{"compound": "CsRbCaCl₄", "system": "film with its surfaces parallel to the (100) planes, ≈8 Å thick, Ca → Ba substitution at the outermost Ca sites", "method": "HSE06 hybrid DFT", "calculated VBM–CBM gap [eV]": 5.65}
{"compound": "ordered Ga₀.₄Al₀.₆As₀.₆Sb₀.₄", "space_group": "I-4m2", "system": "(100)-oriented surface, 6.2-Å-thick slab", "method": "GAM", "remark": "doubtful: it includes the strain energy of another functional's geometry", "E_surf [J/m2]": 0.52}
{"compound": "rock-salt MnN", "system": "F-on-N substitution (F_N), 1 of 16 replaced", "method": "PBEsol+DMFT", "remark": "not the ground state", "maximum dynamically screened moment of a d shell in the paramagnetic state [μB]": 3.992, "largest instantaneous d-shell magnetic moment [μB]": 4.130}
{"compound": "Co2AgCu", "space_group": "R3m", "system": "(11-20) surface, 6.5 Å film", "method": "HSE12s", "remark": "doubtful: the cells may be in different spin or electronic states, so their differences needn't come from the stated change", "vacuum work function [eV]": 3.99}
{"compound": "TlIO₄", "space_group": "I4₁/a", "system": "neutral Tl monovacancy (V_Tl), 24-site supercell, all Δμ = 0 relative to the elemental phases", "method": "r2SCAN meta-GGA", "formation energy [eV]": 3.82}
{"compound": "VPd₂", "space_group": "Immm", "system": "(100)-oriented surface, 9.4-Å-thick slab", "method": "DFT (PBEsol)", "calculated VBM–CBM gap [eV]": 0.00}
{"compound": "HfWSi", "space_group": "Pnma", "system": "Cr-on-W substitution (Cr_W), 1 of 8 replaced", "method": "GAM", "DOS within ~0.4 eV of EF [states/eV per atom]": 0.457}
{"compound": "ordered InP₀.₅Sb₀.₅", "space_group": "P3m1", "system": "neutral Sb monovacancy (V_Sb) (site 1 of 3), 36-site supercell, all Δμ = 0 relative to the elemental phases", "method": "DFT (PBEsol)", "formation energy [eV]": 1.75}